{"formula": "cubic strontium titanate", "case": "ruthenium dopant on a titanium site", "xc": "DD-RSH-CAM", "lowest stable charge [e]": -2}